Simulation summary

compound  symmetry  theory  lowest optical-branch frequency at the BZ center (negative for an imaginary mode) [cm^-1]
trigonal Sc5FeN6  No. 164  PET-OMat-S (machine-learned potential)  109.6
orthorhombic Ba3LaPb2  No. 71  MACE-MPA-0 (machine-learned potential)  29.12
PbCdSe2  P4/mmm  rVV10  23.70
rhombohedral GaAl3As3Bi  No. 160  LDA  36.42
rammelsbergite (NiAs2)  No. 58  PET-OMat-S (machine-learned potential)  123.1
monoclinic Pt4Ni4Ge3Sn5  No. 6  MACE-MPA-0 (machine-learned potential)  22.35
hexagonal WMoS2Se2  No. 187  optB88-vdW  26.28
SmYAu2Bi4  P4mm  MACE-MPA-0 (machine-learned potential)  16.15